Computed values

We ran harmonic free energies on optB88-vdW//rev-vdW-DF2 on an atomic iodine overlayer on the Mo/Si-terminated tetragonal MoSi2(110) surface (1.25 nm² cell) (remark: not checked against measurements; rough, and ignores reactions) and found that its θ_eq(200 °C, 10 Pa I2) is 5.6 per nm², its θ_eq(300 °C, 10 Pa I2) is 5.6 per nm² and its θ_eq(400 °C, 10 Pa I2) is 5.6 per nm².
When NH3(ads) on Ni(111) (0.85 nm² cell) is calculated with harmonic free energies on r2SCAN+rVV10//rev-vdW-DF2 (remark: not checked against measurements; rough, and ignores reactions), the θ_eq(200 °C, 10 Pa NH3) is 0.0 per nm², the θ_eq(300 °C, 10 Pa NH3) is 0.0 per nm² and the θ_eq(400 °C, 10 Pa NH3) is 0.0 per nm².
We ran harmonic free energies on optB88-vdW//rev-vdW-DF2 on a layer of adsorbed NO on silicon-terminated Mo5Si3 (110) (1.01 nm² cell) (remark: not checked against measurements; rough, and ignores reactions; a lower bound, as no denser layer was counted) and found that its θ_eq(200 °C, 10 Pa NO) is 10.9 per nm² and its θ_eq(300 °C, 10 Pa NO) is 9.9 per nm².
We ran harmonic free energies on rev-vdW-DF2 on CO(ads) on Pt(111) (1.29 nm² cell) (remark: rough, and ignores reactions) and found that its θ_eq(200 °C, 10 Pa CO) is 9.3 per nm², its θ_eq(300 °C, 10 Pa CO) is 7.0 per nm² and its θ_eq(400 °C, 10 Pa CO) is 4.7 per nm².
When the PF3 adlayer on the Si-terminated RhSi(011) surface (MnP-type structure, axes b < a < c) (1.58 nm² cell) is calculated with harmonic free energies on rev-vdW-DF2 (remark: not checked against measurements; rough, and ignores reactions), the θ_eq(200 °C, 10 Pa PF3) is 0.0 per nm², the θ_eq(300 °C, 10 Pa PF3) is 0.0 per nm² and the θ_eq(400 °C, 10 Pa PF3) is 0.0 per nm².
When an adlayer of atomic H on Al/Cu-terminated θ-CuAl2(101) (1.41 nm² cell) is calculated with harmonic free energies on rev-vdW-DF2 (remark: not checked against measurements; rough, and ignores reactions), the θ_eq(200 °C, 10 Pa H2) is 0.0 per nm², the θ_eq(300 °C, 10 Pa H2) is 0.0 per nm² and the θ_eq(400 °C, 10 Pa H2) is 0.0 per nm².
When I overlayer of adatoms on Si-terminated NiSi2(111) (1.15 nm² cell) is calculated with harmonic free energies on RPBE//rev-vdW-DF2 (remark: not checked against measurements; rough, and ignores reactions), the θ_eq(200 °C, 10 Pa I2) is 4.3 per nm², the θ_eq(300 °C, 10 Pa I2) is 2.6 per nm² and the θ_eq(400 °C, 10 Pa I2) is 2.6 per nm².
When I/NiSi(010) (atomic adlayer, Ni/Si-terminated surface, b < a < c) (1.16 nm² cell) is calculated with harmonic free energies on r2SCAN+rVV10//rev-vdW-DF2 (remark: not checked against measurements; rough, and ignores reactions; a lower bound, as no denser layer was counted), the θ_eq(200 °C, 10 Pa I2) is 7.8 per nm².
We ran harmonic free energies on r2SCAN+rVV10//rev-vdW-DF2 on Ti5Si3(0001) slab with Si/Ti termination and a NH3 adsorbate layer (1.44 nm² cell) (remark: not checked against measurements; rough, and ignores reactions) and found that its θ_eq(200 °C, 10 Pa NH3) is 2.8 per nm², its θ_eq(300 °C, 10 Pa NH3) is 0.0 per nm² and its θ_eq(400 °C, 10 Pa NH3) is 0.0 per nm².
When an adlayer of NH3 on Si-terminated ZrSi2(021) (axes c < a < b) (0.92 nm² cell) is calculated with harmonic free energies on RPBE//rev-vdW-DF2 (remark: not checked against measurements; rough, and ignores reactions), the θ_eq(200 °C, 10 Pa NH3) is 0.0 per nm², the θ_eq(300 °C, 10 Pa NH3) is 0.0 per nm² and the θ_eq(400 °C, 10 Pa NH3) is 0.0 per nm².
When atomic O adlayer on Ru(0001) (1.02 nm² cell) is calculated with harmonic free energies on optB88-vdW//rev-vdW-DF2 (remark: rough, and ignores reactions; a lower bound, as no denser layer was counted), the θ_eq(200 °C, 10 Pa O2) is 15.7 per nm², the θ_eq(300 °C, 10 Pa O2) is 15.7 per nm² and the θ_eq(400 °C, 10 Pa O2) is 15.7 per nm².
When an adlayer of atomic I on Co/Si-terminated CoSi2(110) (1.21 nm² cell) is calculated with harmonic free energies on rev-vdW-DF2 (remark: not checked against measurements; rough, and ignores reactions), the θ_eq(400 °C, 10 Pa I2) is 5.8 per nm².
When a layer of adsorbed PF3 on aluminum-terminated NiAl (100) (1.0 nm² cell) is calculated with harmonic free energies on optB88-vdW//rev-vdW-DF2 (remark: not checked against measurements; rough, and ignores reactions; a lower bound, as no denser layer was counted), the θ_eq(200 °C, 10 Pa PF3) is 3.0 per nm², the θ_eq(300 °C, 10 Pa PF3) is 3.0 per nm² and the θ_eq(400 °C, 10 Pa PF3) is 3.0 per nm².
When the CO overlayer on ScSi(010) (mixed Sc/Si termination, c < a < b) (1.16 nm² cell) is calculated with harmonic free energies on optB88-vdW//rev-vdW-DF2 (remark: not checked against measurements; rough, and ignores reactions), the θ_eq(200 °C, 10 Pa CO) is 3.4 per nm², the θ_eq(300 °C, 10 Pa CO) is 3.4 per nm² and the θ_eq(400 °C, 10 Pa CO) is 3.4 per nm².
When atomic O adlayer on Rh(111) (1.01 nm² cell) is calculated with harmonic free energies on optB88-vdW//rev-vdW-DF2 (remark: rough, and ignores reactions), the θ_eq(200 °C, 10 Pa O2) is 13.9 per nm², the θ_eq(300 °C, 10 Pa O2) is 9.9 per nm² and the θ_eq(400 °C, 10 Pa O2) is 9.9 per nm².
When RuAl(110) slab with Al/Ru termination and a PF3 adsorbate layer (1.01 nm² cell) is calculated with harmonic free energies on r2SCAN+rVV10//rev-vdW-DF2 (remark: not checked against measurements; rough, and ignores reactions), the θ_eq(200 °C, 10 Pa PF3) is 4.9 per nm², the θ_eq(300 °C, 10 Pa PF3) is 4.9 per nm² and the θ_eq(400 °C, 10 Pa PF3) is 3.9 per nm².
We ran harmonic free energies on RPBE//rev-vdW-DF2 on an adlayer of atomic N on Al-terminated D023-ZrAl3(110) (1.47 nm² cell) (remark: not checked against measurements; rough, and ignores reactions; a lower bound, as no denser layer was counted) and found that its θ_eq(200 °C, 10 Pa N2) is 10.2 per nm² and its θ_eq(300 °C, 10 Pa N2) is 10.2 per nm².
When the H adatom layer on the Si/Ti-terminated TiSi2(131) slab (Strukturbericht C54, bulk lattice parameters a < b < c) (1.11 nm² cell) is calculated with harmonic free energies on optB88-vdW//rev-vdW-DF2 (remark: not checked against measurements; rough, and ignores reactions), the θ_eq(200 °C, 10 Pa H2) is 0.0 per nm², the θ_eq(300 °C, 10 Pa H2) is 0.0 per nm² and the θ_eq(400 °C, 10 Pa H2) is 0.0 per nm².
When NH3(ads) on Ir(211) (1.09 nm² cell) is calculated with harmonic free energies on RPBE//rev-vdW-DF2 (remark: rough, and ignores reactions), the θ_eq(200 °C, 10 Pa NH3) is 0.0 per nm², the θ_eq(300 °C, 10 Pa NH3) is 0.0 per nm² and the θ_eq(400 °C, 10 Pa NH3) is 0.0 per nm².
We ran harmonic free energies on rev-vdW-DF2 on atomic Br adlayer on Hf/N-terminated HfN(100) (1.03 nm² cell) (remark: not checked against measurements; rough, and ignores reactions) and found that its θ_eq(200 °C, 10 Pa Br2) is 8.8 per nm², its θ_eq(300 °C, 10 Pa Br2) is 8.8 per nm² and its θ_eq(400 °C, 10 Pa Br2) is 8.8 per nm².
When the HfSi(210) slab (bulk axes b < c < a) with a layer of N adatoms on its Si-terminated surface (1.07 nm² cell) is calculated with harmonic free energies on rev-vdW-DF2 (remark: not checked against measurements; rough, and ignores reactions; a lower bound, as no denser layer was counted), the θ_eq(200 °C, 10 Pa N2) is 15.9 per nm², the θ_eq(300 °C, 10 Pa N2) is 15.9 per nm² and the θ_eq(400 °C, 10 Pa N2) is 15.9 per nm².